MgZn2N2 (P-3m1)
functional: r2SCAN meta-GGA
volumetric mass density: 5.60 g cm⁻³
energy relative to the most stable decomposition products: 30 meV per atom
atomisation energy per atom: 3.17 eV atom⁻¹

PtCu₃Be₄ (I4/mmm)
functional: r2SCAN meta-GGA
hyperbolic bandwidth: 0.00 eV
CIELAB chroma C*ab: 16
lightness index L*: 94
CIELAB red–green component: -4
CIE b*: 16
minimum plasma energy over polarizations: 7.98 eV

LuSc₅Au₆Sb₈ (I4̄)
functional: r2SCAN meta-GGA
magnetic moment per atom: 0.00 μB per atom

FeBe3Al2 (P63/mmc)
functional: r2SCAN meta-GGA
heat of formation: -0.10 eV atom⁻¹